Simulation summary

When tetragonal Sn3Si (space group I-42d, tetragonal) is calculated with GFN1-xTB (tight binding), the ΔE_mix vs. I41/amd Sn and I41/amd Si is -153.6 meV per atom.